compound; space group; system; method; remark; result
alpha-quartz SiO2; P3221; Hf on Si's site next to Zr on Si's site, charge -1, spin 1/2, about C1 symmetry; r²SCAN on HSE06 geometries; a lower, rearranged state exists; "total net spin on hafnium atoms 0.22 electrons; total net spin on oxygen atoms 0.33 electrons; total net spin on silicon atoms 0.01 electrons; total net spin on zirconium atoms 0.44 electrons"
HfZrO4; Pc; Sc on Hf's site next to Sc on Hf's site, polar orthorhombic phase, Hf and Zr in alternate (001) planes, charge -1, spin 1/2, about C1 symmetry; DFT-HSE06; this charge is never the stable one; "total net spin on hafnium atoms 0.00 electrons; total net spin on oxygen atoms 1.04 electrons; total net spin on scandium atoms -0.02 electrons; total net spin on zirconium atoms -0.02 electrons"